| Crystal | Case | Functional | Remark | Result |
|---|---|---|---|---|
| dimerized silicon (100)-(2×1) whose dimers each carry one hydrogen atom and one NH2 group, the latter always on the same side of the row | reaction N-H* + MgCp2 → N-Mg(C5H5)* + CpH (first ligand exchange), periodic cell with a 1.18 nm² cross section | rev-vdW-DF2//r2SCAN+rVV10 | not checked against measurements; a ligand has slipped in that state | E_ads before reaction (negative = bound) -0.93 eV |
| α-cristobalite SiO2(101) with 4.9 F per nm² | etch step F2(g) → 2 F (near the surface, with no covalent bond to it), with none of the surface's bonds parted, where F isn't free, but shares its unpaired electron with O, 2.0 Å away (the first reaction of F2 near the Si-O back bond of (*O)SiF3; once the site has reacted with 2 HF), 1.63 nm² cell | ωB97M-V//r2SCAN+rVV10 | not checked against measurements | reactant adsorption energy before reaction (negative means binding) -0.10 eV; energy of the product relative to the separated reactants 1.27 eV |